Task: estimate the PBEsol ΔSCF on HSE06 geometries result for a Si atom (bonded to 3 Si at 2.35 to 2.39 Å; 2.1 Å from the defect's centre; 0.7 Å into the Si0.5Ge0.5 from the interface) at a Si vacancy (charge -1; spin moment 1 μB; 2.1 Å into the Si0.5Ge0.5 from the interface) in a stack of fully strained Si<sub>0.5</sub>Ge<sub>0.5</sub> on Si(001) (remark: atoms' shifts narrowly missed their lab check; one small model of the interface; the frozen core made Si's shifts 12% too large in test molecules).
Answer: initial-state (IS) core-level shift ΔE<sub>IS</sub> of Si 2p, with the mean binding energy inside the defect-free Si<sub>0.5</sub>Ge<sub>0.5</sub> taken as zero -0.39 eV